| compound | system | method | remark | lowest segregation energy, referenced to a substitutional site in bulk W (negative values favour segregation) [eV] |
|---|---|---|---|---|
| S segregated at the Σ5 (310)[001] symmetric tilt grain boundary in bcc W | A = 0.79 nm² per solute | RPBE | the same calculation in r2SCAN missed its lab check | -2.58 |